Calculated properties

Formula & Symmetry & System & Functional & Remark & Result & measured \\
\hline
TaNbO5 & P21/m & (010) surface, 3.9 Å film & PBE & - & nearest-neighbor distance averaged over all atoms 1.853 Å; film thickness measured between the outermost atomic centers 2.221 Å; separation of the closest pair of atoms 1.818 Å & - \\
Ti3NbCN3 & Cm & - & PBEsol & - & B0 298 GPa & - \\
rock-salt ScN & Fm-3m & neutral interstitial C atom, supercell of 54 atoms & PBE & - & maximum displacement of a host atom from its unrelaxed position 0.593 Å & - \\
4H-Au & P63/mmc & (0001) surface, 16.7 Å film & PBE & - & electron work function 5.2 eV & Au (Fm-3m): work function = 5.3 eV (approximate) \\
ordered Ge0.5Si0.5O2 & C2221 & neutral O monovacancy (site 2 of 2), relative to the pure elements, supercell of 24 atoms & revTPSS & doubtful: it includes the strain energy of another functional's geometry & defect formation enthalpy ΔHf 3.8 eV & - \\
ordered AlSb0.75P0.25 & P-43m & - & r²SCAN & doubtful: it includes the strain energy of another functional's geometry & alloy formation enthalpy from the F-43m parent compounds AlP and AlSb 51.91 meV atom⁻¹ & - \\
Zr3N4 & I41/amd & neutral N vacancy, 28-atom cell, N-rich & LDA & doubtful: it includes the strain energy of another functional's geometry & defect formation enthalpy ΔHf 3.8 eV & - \\
TaMoS4 & P-6m2 & W substituting for Mo, under +1% of biaxial strain in the (0001) plane, 1 in 4 & LDA & - & electronic density of states near the Fermi level (within about 0.4 eV) 0.340 states/eV per atom & - \\
ZB GaAs & - & - & r²SCAN & - & theoretical Eg 0.9 eV & band gap = 1.43 eV (sphalerite, at Γ) \\
InAl5As6 & P-3m1 & - & MACE-MPA-0 (machine-learned potential) & - & formation enthalpy -0.2 eV/atom & - \\
BaCa5 & C2/m & (010) surface, 12.0 Å film & r²SCAN & - & electron work function 2.9 eV & - \\
chalcopyrite CuInSe2 & I-42d & (1 1 0) slab, slab thickness = 4.1 Å & PBEsol & - & electron affinity (EA) 4.0 eV & CuInSe2 (chalcopyrite, I-42d): electron affinity = 4.58 eV (300 K) \\
ordered Na0.5Li0.5VO3 & C2/c & - & PBEsol & - & formation enthalpy -2.4 eV/atom & - \\
MgGeTi2O6 & - & ultrathin sheet & PBE & doubtful: it includes the strain energy of another functional's geometry & formation enthalpy -2.5 eV/atom & - \\
PbCl2-type CaF2 & - & (0 1 0) slab, slab thickness = 3.6 Å & PBE+D3(BJ) & - & electron affinity (EA) 1.7 eV & - \\
MgCd2S3 & Imm2 & - & SCAN & doubtful: it includes the strain energy of another functional's geometry & formation enthalpy -1.1 eV/atom & - \\